First-principles data

Y₂O₂Te [I4/mmm] (ε_biax = +1.6% in the (110) plane) was studied in DFT (PBEsol), where its E(ε) − E(0) equals 4.869 meV atom⁻¹ and its mean in-plane stress σ_∥ (positive = tensile) equals 2.675 GPa.

Within SOGGA11, InAlN₂ [P-4m2] (uniaxial strain ε = +2% along [100]) is found to have an E(ε) − E(0) of 3.107 meV atom⁻¹ and a uniaxial stress (tension positive) of 3.821 GPa.